Computed values

When VNbWC₃ (I4mm, no. 107) is calculated with PBEsol, the calculated Eg is 0.00 eV. We ran LDA on Y₂Ir₂In (Immm, no. 71) and found that its formation energy per atom is -0.78 eV per atom. We ran PBEsol on MgGa2S3Te (P1) and found that its average electronic part of the relative permittivity is 6.389 and its isotropically averaged refractive index n(λ → ∞) is 2.528. We ran PBEsol on β-LiAl (Fd3̄m, no. 227) (+1.5% isotropic strain within the (110) plane) and found that its calculated Eg is 0.00 eV. Measurements on unstrained LiAl (NaTl type, Fd-3m) find a band gap of 0 eV (metallic, no gap). We ran PBEsol on SnC (P4₂/mnm, no. 136) (+1% [001] uniaxial strain) and found that its E_strained − E_unstrained is 1.242 meV/atom and its tension-positive uniaxial stress is 2.373 GPa. We ran r2SCAN on TiAuIn (F4̄3m, no. 216) and found that its conduction-band effective mass is 0.67 mₑ. We ran PBEsol on Ta2CO (P-3m1) (remark: without LO-TO splitting) and found that its highest-frequency Γ mode without LO–TO splitting is 667 cm^-1. We ran PBEsol on CuAl₄ (I4/mmm, no. 139) (remark: without LO-TO splitting) and found that its highest-frequency Γ mode without LO–TO splitting is 317 cm^-1. We ran PBEsol+DMFT on HfPtNiZn (F4̄3m, no. 216) and found that its largest long-lived d-shell local moment in the paramagnetic state is 0.106 μ_B, its maximum equal-time d-shell moment is 0.998 μ_B and its effective mass enhancement is 1.188. When Cd₂HgZnTeSe₂S (Pm, no. 6) is calculated with BEEF-vdW, the VRH shear modulus G is 14.99 GPa, the E_VRH is 40.09 GPa, the ω_max(Γ) of the simulation cell is 239.9 cm^-1, the Poisson's ratio from the Hill-averaged bulk and shear moduli is 0.337, the vL (polycrystal) is 3.276 km s⁻¹ and the polycrystalline transverse sound velocity is 1.625 km s⁻¹. When Mg₆Pd₂Zn (P3̄m1, no. 164) is calculated with optB88-vdW (remark: doubtful: it includes the strain energy of another functional's geometry), the formation energy per atom is -0.38 eV per atom. We ran HSE06 on Nb₄Pt (C2/m, no. 12) and found that its electronic DOS in a window of about ±0.2 eV centered on the Fermi energy is 0.623 states/eV per atom.